Calculated properties

| formula | functional | remark | defect segregation energy with respect to bulk NiAl (negative = bound) [eV] |
|---|---|---|---|
| diffusion of the interstitial H along the Σ5 (210)[001] symmetric tilt grain boundary in CsCl-type NiAl | PBEsol | not checked against measurements | -0.66 |